Computed values

Task: estimate the HISS result for Cd₂SnSiN₄ [I4̄, tetragonal] (fixed Zn₂SnSiN₄ cell).
Answer: calculated smallest direct gap 3.476 eV

Q: What does r²SCAN give for Hg₂InAlBr₄ [P1, triclinic] (fixed Hg₂InAlCl₄ cell)?
A: The calculated smallest direct gap is 1.535 eV.

Task: estimate the HSE06 result for RbKBaSrBr₆ [R3, rhombohedral].
Answer: calculated smallest direct gap 5.702 eV

Task: estimate the DD-r2SCANH result for Ba₂LuAgO₄ [P4/mmm, tetragonal] (fixed Ba₂ScAgO₄ cell).
Answer: calculated smallest direct gap 3.441 eV

Task: estimate the PBEsol result for Ba₂SrCaS₄ [P2/m, monoclinic].
Answer: calculated smallest direct gap 2.009 eV

Task: estimate the GW (G₀W₀@r2SCAN) result for ScZn₃InO₆ [R3m, rhombohedral] (8 GPa).
Answer: calculated smallest direct gap 3.281 eV

Task: estimate the HSE06 result for Rb2TeO3 [P321] (-0.75% biaxial strain in the (0001) plane).
Answer: calculated smallest direct gap 4.968 eV, energy relative to the unstrained cell 0.451 meV/atom and mean in-plane stress, positive in tension -0.398 GPa

Q: What does DD-PBE0+SOC give for cesium arsenate [P6₃, hexagonal] (fixed Tl₃AsO₄ cell)?
A: The calculated smallest direct gap is 6.138 eV.